Simulation summary

Na3AlAs2 (Ibam) was studied in a fit to the RPA's screening (on r2SCAN's bands), where its screening parameter μ equals 1.05 Å⁻¹.

Within a fit to the RPA's screening (on r2SCAN's bands), orthorhombic ordered Ga0.5Al0.5N (Pna2_1, no. 33) is found to have a screening parameter μ of 1.40 Å⁻¹.

Within a fit to the RPA's screening (on r2SCAN's bands), langasite-type Ca3Al3NbSi2O14 is found to have a screening parameter μ of 1.41 Å⁻¹.

tetragonal MgAl2Te4 (I-4, no. 82) was studied in a fit to the RPA's screening (on r2SCAN's bands), where its screening parameter μ equals 1.12 Å⁻¹.

orthorhombic AuAlTe2 (Ibam, no. 72) was studied in a fit to the RPA's screening (on r2SCAN's bands), where its screening parameter μ equals 1.19 Å⁻¹.

Within a fit to the RPA's screening (on r2SCAN's bands), Li4ZnTeO6 (C2) is found to have a screening parameter μ of 1.45 Å⁻¹.

tetragonal CuMg2GaSe4 (I-4, no. 82) was studied in a fit to the RPA's screening (on r2SCAN's bands), where its screening parameter μ equals 1.17 Å⁻¹.